Computed values

Mg3Nb6O11 (P-3m1) by DFT-HSE06 -> calculated Eg (direct) 1.71 eV, calculated band gap with SOC 1.18 eV, density ρ 5.72 g/cm^3, formation energy with respect to competing phases -24 meV atom⁻¹